DFT results

| compound | symmetry | system | theory | result |
|---|---|---|---|---|
| trigonal Bi2O6U | P-3m1 | ε_biax = +1.5% in the (0001) plane, all other strains zero | PET-MAD-S 1.6+D3(BJ) (machine-learned potential) | E_strain 6.591 meV atom⁻¹; mean in-plane stress (negative in compression) 4.946 GPa |
| RuCrSb2 | Pmc21 | spins parallel | OFR2 | net spin moment 0.7 μ_B/atom |
| trigonal Al2AsIn4P5 | P3m1 | under biaxial strain of +1.6% in the (0001) plane | r²SCAN | electron band mass 0.11 m₀ |
| orthorhombic C6H2Br2N2O | P2_12_12_1 | 2 GPa | HSE12s | calculated energy gap 2.5 eV |